monoclinic ScGaAl8N10 (space group Cm, #8) by BEEF-vdW => ΔH_mix relative to GaAl4N5 (Imm2) and ScAl4N5 (Imm2) 3.195 meV per atom